Calculated properties

| formula | case | functional | net unpaired spin inside the atomic Voronoi polyhedron [electrons] |
|---|---|---|---|
| Si | magnesium substitutional (Mg<sub>Si</sub>), charge 0, spin 1, about C3v symmetry, nucleus: Si with 4 Si at 2.34 to 2.36 Å, 5.78 Å from the atom with the most spin, mean of 3 alike | DD-PBE0 on HSE06 geometries | 0.009 |